formula; space group; system; method; work function [eV]
BaNiGe; -; (001)-oriented film, ca. 8 Å thick, in the ordered crystal's own setting; HSE06 hybrid DFT; 4.01
Sc2RuAl3; #194; (10-10)-oriented surface, 13.7 Å slab; r2SCAN meta-GGA; 3.54
La5As4S; #139; (110)-oriented surface, 12.1 Å slab; vdW-DF-cx; 3.07
ScZnSn; #62; (001)-oriented surface, 12.3 Å slab; HSE06 hybrid DFT; 4.29